crystal & symmetry & system & theory & remark & formation energy [eV/atom] \\
\hline
monoclinic Sn$_2$ZrHf$_2$S$_{10}$ & Cm, No. 8 & free-standing 2D crystal, 1 monolayer & r2SCAN+rVV10 & - & -1.26 \\
tetragonal InCu$_8$ & I4/mmm, No. 139 & - & r2SCAN+SOC & doubtful: it includes the strain energy of another functional's geometry & 0.02 \\
orthorhombic In$_6$Zr$_5$Y & Immm, No. 71 & - & r2SCAN meta-GGA & - & -0.44 \\
monoclinic Bi$_3$Ba$_2$SbO$_8$ & Cm, No. 8 & - & MACE-MPA-0+D3(BJ) (machine-learned potential) & - & -1.94 \\
orthorhombic AgSr$_4$ & Fdd2, No. 43 & - & r2SCAN meta-GGA & - & -0.09 \\
EuAgSeF & P4/nmm & - & r2SCAN meta-GGA & doubtful: it includes the strain energy of another functional's geometry & -2.21 \\
Sr3CaCd4P6 & Cm & - & HSE06 hybrid DFT & - & -0.79 \\
orthorhombic ScPoBr & Pmmn, No. 59 & free-standing 2D crystal, 1 monolayer & PET-MAD-S 1.6+D3(BJ) (machine-learned potential) & - & -1.48 \\
orthorhombic CdZnLi$_2$Rb$_2$Se$_4$ & C222, No. 21 & - & WC & doubtful: it includes the strain energy of another functional's geometry & -1.05 \\
NiTaO4 & I41md & - & r2SCAN+rVV10 & doubtful: it includes the strain energy of another functional's geometry & -2.24 \\
LaScGa2 & Fm-3m & - & DFT (PBEsol) & - & -0.56 \\
monoclinic Bi$_5$SbTe$_4$S$_5$ & Cm, No. 8 & - & MACE-MPA-0+D3(BJ) (machine-learned potential) & - & -0.34 \\
tetragonal Pt$_3$Ru & P4/mmm, No. 123 & - & MS-B86bl & doubtful: it includes the strain energy of another functional's geometry & -0.03 \\
LiCu2TaS4 & P-42m & - & SevenNet-0 (machine-learned potential) & - & -0.82 \\
tetragonal calcium indium sulfide (CaIn$_2$S$_4$) & I422, No. 97 & - & PET-MAD-S 1.6+D3(BJ) (machine-learned potential) & - & -1.24 \\
tetragonal Ag$_4$Ni$_4$Mg & I4/mmm, No. 139 & - & r2SCAN meta-GGA & - & 0.14 \\
HfTa2SnSe8 & P2/m & sheet, 1 layer & rVV10 & - & -0.65 \\
Ge3C5 & Cm & - & DFT (PBEsol) & - & 0.72 \\
triclinic Rh$_3$IrP$_8$ & P1, No. 1 & - & r2SCAN meta-GGA & - & -0.76 \\
orthorhombic KCsS & Pnma, No. 62 & - & SCAN & - & -1.28 \\
In3GaTeSe3 & - & sheet & DFT (PBEsol) & - & -0.42 \\
monoclinic CoPTe & P2$_1$/c, No. 14 & - & WC & doubtful: it includes the strain energy of another functional's geometry & -0.41 \\
cubic AlNi$_2$Mg & Fm$\bar{3}$m, No. 225 & - & PET-OMat-S (machine-learned potential) & - & -0.42 \\
tetragonal HfTe$_4$ & P4/mcc, No. 124 & - & DFT (PBEsol) & - & -0.52 \\
Sc4CoRh5Sn4 & Pm & - & PET-OMat-S (machine-learned potential) & - & -0.80 \\
Ta4Ti2SnPb & C2 & - & HSE06 hybrid DFT & doubtful: it includes the strain energy of another functional's geometry & -0.05 \\
cubic Au$_2$CaBa & Fm$\bar{3}$m, No. 225 & - & PET-MAD-S 1.6 (machine-learned potential) & - & -0.75 \\
LaNiGe2 & Pnma & - & r2SCAN+rVV10 & - & -0.79 \\
tetragonal Cu$_3$YSr$_2$O$_6$ & P4/mmm, No. 123 & - & HSE06 hybrid DFT & doubtful: it includes the strain energy of another functional's geometry & -1.91 \\
orthorhombic GaIrGe$_2$ & Cmcm, No. 63 & - & BLYP & doubtful: it includes the strain energy of another functional's geometry & 0.00 \\
KInGe2O6 & C2/c & - & HSE06 hybrid DFT & - & -1.77 \\
trigonal TiSi$_3$C$_4$ & P3m1, No. 156 & - & r2SCAN meta-GGA & - & -0.31 \\